Simulation summary

Formula, Space group, Method, Result
BaAu11Zn, C2/m, r²SCAN, "per-atom electron population of the occupied Ba(5p) states 6.0; barium 5p band centre (filled states only, Fermi level at zero) -13.50 eV; per-atom electron population of the occupied Au(5d) states 9.8; gold 5d band centre (filled states only, Fermi level at zero) -4.35 eV; per-atom electron population of the occupied Zn(3d) states 10; zinc 3d band centre (filled states only, Fermi level at zero) -7.67 eV"
Ca3Zn4Si2, C2/m, r²SCAN, resistivity–mean free path product along the worst axis 37.6 ×10⁻¹⁶ Ω m²
Pt12Ga3Si, P4/mmm, r²SCAN, CIE 1976 lightness 84; redness (a*) 1; color parameter b* -2; CIELAB chroma C* 2
alpha-NdIr2Si2, -, r²SCAN, CIE 1976 lightness 72; redness (a*) 5; color parameter b* 1; CIELAB chroma C* 5
Y3Au7Sn3, P63/m, r²SCAN, electronic DOS at the Fermi energy 0.38 per eV per atom
SrZn2Al4, Cmmm, r²SCAN, cell volume per atom 19.2 Å3/atom
La5Pt2Al3, Cmcm, r²SCAN, "ħω_p 1.96 eV; RMS Fermi velocity 2.18 ×10⁵ m/s; ρ·λ 30.4 ×10⁻¹⁶ Ω m²; ω_p,min 1.81 eV; maximum Drude plasma frequency 2.15 eV; ρ × λ (best axis) 26.4 ×10⁻¹⁶ Ω m²"
Ni9CuGa2, P4/mmm, r²SCAN, "per-atom electron population of the occupied Ga(4p) states 2.6; gallium 4p band centre (filled states only, Fermi level at zero) -4.38 eV"
ErBi2O4Br, P4/mmm, r²SCAN, electron band mass 0.27 m0
tolbachite (CuCl2), C2/m, r2SCAN+U+rVV10, per-atom electron population of the occupied Cu(3d) states 9.3; band center ε_3d − E_VBM of occupied Cu states -3.33 eV; per-atom electron population of the occupied Cl(3p) states 5.5; band center ε_3p − E_VBM of occupied Cl states -2.20 eV
W11MoO36, Pmmm, r²SCAN, non-SOC r2SCAN band gap 0.84 eV
CsAg3SeS, P3m1, r2SCAN + spin-orbit coupling, valence-band spin splitting 0.00 meV; conduction-band spin splitting Δ_c 0.00 meV
CsSc(HPO4)2, P21/c, r²SCAN, band gap pressure coefficient 66.9 meV/GPa; computed V(dE_g/dV) -3.07 eV; computed dE_g^dir/d ln V -3.09 eV; K 46.0 GPa
Pd2Pt2SeS3, P-4m2, r²SCAN, computed band gap including spin-orbit coupling 0.00 eV
YPd4ZnAl2, R-3m, r²SCAN, d_NN(Pd–Zn) 2.49 Å; d_NN(Pd–Al) 2.55 Å; d_NN(Y–Pd) 3.01 Å
manganese(II) selenite, P21/c, r2SCAN+U shifted to the HSE06 gap, "index of refraction along b at a wavelength of 589 nm 1.88; n (λ = 589 nm, E at 11° to a) 1.89; refractive index at 589 nm at 24° to the c axis 1.94"